Computed values

MoSTe (Cm) / rVV10 (remark: without LO-TO splitting) / highest zone-center phonon 385 cm⁻¹
Si5C2Ge2Sn (R3m) / HSE06 / formation energy 0.51 eV per atom
MgScIrPt (P4mm) / WC+SOC (remark: doubtful) / mean Fermi velocity 3.991 10⁵ m/s
V2AlC MAX phase, +1.5% uniaxial strain along [1-100] / PET-MAD-S 1.6 (machine-learned potential) (remark: without LO-TO splitting) / highest zone-center phonon 697 cm⁻¹